Calculated properties

At the r²SCAN level, a neutral P-site vacancy in ZnCaSrPAs in #36 (relative to the pure elements, supercell of 30 atoms) shows an E_form of 3.71 eV.